crystal, symmetry, case, theory, calculated largest eigenvalue gap in the neighborhood of the Fermi level [eV], calculated ε(lowest unoccupied) − ε(highest occupied) [eV]
CdZn2O3, No. 119, "Ga_Zn, 1 out of 10", r2SCAN+rVV10, 0.479, 0.000